gaseous CCl2 by PBE0-D3(BJ) → dipole moment 1.10 D, HOMO energy -7.57 eV, calculated HOMO-LUMO gap 4.23 eV, zero-point energy 10.9 kJ/mol, standard entropy at 298 K 265 J/(mol K), harmonic wavenumber of the strongest infrared band 790 cm-1
gaseous WCl5(PMe3) by PBE0-D3(BJ) → dipole moment 6.93 D, HOMO energy -6.39 eV, calculated HOMO-LUMO gap 2.41 eV, zero-point energy 319.7 kJ/mol, standard entropy at 298 K 557 J/(mol K), harmonic wavenumber of the strongest infrared band 346 cm-1
gaseous Sn(OH)(Me-amd), name: (N,N'-dimethylacetamidinato)(hydroxo)tin by ωB97M-V without VV10//ωB97X-D3(BJ) → dipole moment 4.73 D
gaseous SbH2(iBu) by PBE0-D3(BJ) → dipole moment 1.06 D, HOMO energy -6.89 eV, calculated HOMO-LUMO gap 6.41 eV, zero-point energy 355.0 kJ/mol, standard entropy at 298 K 375 J/(mol K), harmonic wavenumber of the strongest infrared band 1950 cm-1
gaseous Co(acac)2, acac: acetylacetonate by ωB97X-D3(BJ) → dipole moment 0.01 D
isolated neutral Si–Ir diatomic system, lowest electronic state located, positive if the negative end points away from Ir by scalar-relativistic r2SCAN → dipole moment (0.6 Å apart) 0.57 D, dipole moment (0.7 Å apart) 0.90 D, dipole moment (0.8 Å apart) 1.67 D, dipole moment (0.9 Å apart) 2.43 D, dipole moment (1 Å apart) 3.41 D, dipole moment (1.1 Å apart) -1.67 D
isolated neutral Ne–Cr diatomic system, lowest electronic state located, positive if the negative end points away from Cr by scalar-relativistic r2SCAN → dipole moment (2.6 Å apart) -0.91 D, dipole moment (2.8 Å apart) -0.64 D
gaseous Nb(O)H, name: hydridooxoniobium by ωB97M-V without VV10//ωB97X-D3(BJ) → dipole moment 4.62 D
an isolated pair of neutral Al and Ba atoms, lowest electronic state found, positive if the Ba end is positive by scalar-relativistic r2SCAN → dipole moment (2 Å apart) 6.74 D, dipole moment (2.2 Å apart) 7.11 D, dipole moment (2.4 Å apart) 3.14 D, dipole moment (2.6 Å apart) 4.28 D
gaseous Y(guan)3, guan: N,N'-diisopropyl-2-dimethylamidoguanidinato by PBE0-D3(BJ) → dipole moment 0.00 D, HOMO energy -5.53 eV, calculated HOMO-LUMO gap 5.28 eV, zero-point energy 2282.3 kJ/mol, standard entropy at 298 K 1089 J/(mol K), harmonic wavenumber of the strongest infrared band 1557 cm-1
gaseous IrH(MeCp)I by ωB97X-D3(BJ) → dipole moment 5.99 D
gaseous Ga(guan), guan: N,N'-diisopropyl-2-dimethylamidoguanidinato by PBE0-D3(BJ) → dipole moment 3.98 D, HOMO energy -5.43 eV, calculated HOMO-LUMO gap 4.74 eV, zero-point energy 759.7 kJ/mol, standard entropy at 298 K 542 J/(mol K), harmonic wavenumber of the strongest infrared band 1524 cm-1
gaseous SF5 by PBE0-D3(BJ) → dipole moment 0.26 D, HOMO energy -8.92 eV, calculated HOMO-LUMO gap 4.47 eV, zero-point energy 40.4 kJ/mol, standard entropy at 298 K 309 J/(mol K), harmonic wavenumber of the strongest infrared band 828 cm-1
isolated neutral He–Ti diatomic system, lowest electronic state located, positive if the negative end points away from Ti by scalar-relativistic r2SCAN → dipole moment (1.2 Å apart) 0.42 D, dipole moment (1.3 Å apart) 0.03 D, dipole moment (1.4 Å apart) -0.30 D, dipole moment (1.5 Å apart) -0.57 D, dipole moment (1.6 Å apart) -0.76 D, dipole moment (1.8 Å apart) -0.98 D
gaseous PbI2, name: lead diiodide by ωB97M-V without VV10//ωB97X-D3(BJ) → dipole moment 3.60 D
isolated neutral Ar–Ti diatomic system, lowest electronic state located, positive if the negative end points away from Ti by scalar-relativistic r2SCAN → dipole moment (1.8 Å apart) -1.85 D, dipole moment (2 Å apart) -2.25 D, dipole moment (2.2 Å apart) -2.28 D, dipole moment (2.4 Å apart) -2.09 D, dipole moment (2.6 Å apart) -1.78 D, dipole moment (2.8 Å apart) -1.43 D
gaseous CF3CF2CH3, name: 1,1,1,2,2-pentafluoropropane by ωB97M-V without VV10//ωB97X-D3(BJ) → dipole moment 2.33 D, mean static electronic polarizability 6.43 Å³
isolated neutral V–Cr diatomic system, lowest electronic state located, positive if the negative end points away from Cr by scalar-relativistic r2SCAN → dipole moment (1.8 Å apart) -0.17 D
gaseous Sr(OEt)2 by PBE0-D3(BJ) → dipole moment 4.34 D, HOMO energy -6.19 eV, calculated HOMO-LUMO gap 4.85 eV, zero-point energy 361.1 kJ/mol, standard entropy at 298 K 456 J/(mol K), harmonic wavenumber of the strongest infrared band 1193 cm-1
gaseous NiMe2(tmeda), tmeda: tetramethylethylenediamine by PBE0-D3(BJ) → dipole moment 6.75 D, HOMO energy -4.69 eV, calculated HOMO-LUMO gap 4.24 eV, zero-point energy 786.3 kJ/mol, standard entropy at 298 K 489 J/(mol K), harmonic wavenumber of the strongest infrared band 2977 cm-1
gaseous Mo(C2H4)(CO)2, name: dicarbonyl(ethylene)molybdenum by ωB97M-V without VV10//ωB97X-D3(BJ) → dipole moment 5.32 D
gaseous [Mg(SH)2]2 by PBE0-D3(BJ) → dipole moment 1.26 D, HOMO energy -7.00 eV, calculated HOMO-LUMO gap 5.39 eV, zero-point energy 98.8 kJ/mol, standard entropy at 298 K 462 J/(mol K), harmonic wavenumber of the strongest infrared band 512 cm-1
isolated neutral K–Pb diatomic system, lowest electronic state located, positive if the negative end points away from Pb by scalar-relativistic r2SCAN → dipole moment (2.2 Å apart) -4.44 D, dipole moment (2.4 Å apart) -6.06 D, dipole moment (2.6 Å apart) -7.12 D, dipole moment (2.8 Å apart) -7.88 D
gaseous [Mo(NH2)5]2 by PBE0-D3(BJ) (remark: a ground state's spin is unsure) → dipole moment 0.80 D, HOMO energy -5.87 eV, calculated HOMO-LUMO gap 4.11 eV, zero-point energy 679.7 kJ/mol, standard entropy at 298 K 622 J/(mol K), harmonic wavenumber of the strongest infrared band 686 cm-1